DFT results

| crystal | case | method | remark | isotropic value of the ⁶⁷Zn hyperfine A tensor [MHz] | zinc-67 principal hyperfine parameter A of smallest magnitude [MHz] | principal ⁶⁷Zn hyperfine coupling constant of intermediate magnitude [MHz] | ⁶⁷Zn hyperfine principal value (largest in magnitude) [MHz] |
|---|---|---|---|---|---|---|---|
| a-InGaZnO4 | Zn atom (neighbours O at 1.90, 2.02, 2.04 and 2.32 Å; H at 1.78 Å; nearest metal Zn at 2.93 Å; 1.78 Å from the defect) at an O vacancy holding two H (charge +1; as two H on metals; the missing O was bonded to 2 In, 1 Ga and 1 Zn; nearest metals Ga at 2.1 Å, In at 2.2 Å, Zn at 2.3 Å, In at 2.5 Å and Zn at 3.2 Å) | HSE06 on r²SCAN geometries | a learned potential made the glass; the structure isn't a minimum in HSE06; the isotropic part lacks core polarization; this form is never the stable one in HSE06 | -33.0 | -18.3 | -35.9 | -44.9 |
| a-Ga-Zn-O (cation ratio Ga:Zn = 1:5) | Zn atom (neighbours O at 1.94, 1.95 and 2.02 Å; nearest metal Zn at 2.76 Å; 1.75 Å from the defect) at an O vacancy (charge +1; the missing O was bonded to 4 Zn; nearest metals Zn at 1.8 Å, Zn at 1.9 Å, Zn at 2.4 Å, Zn at 3.0 Å and Zn at 3.1 Å) | LAK on r²SCAN geometries | not checked against measurements; a learned potential made the glass; the isotropic part lacks core polarization; this form is never the stable one in HSE06 | 213 | 202 | 203 | 235 |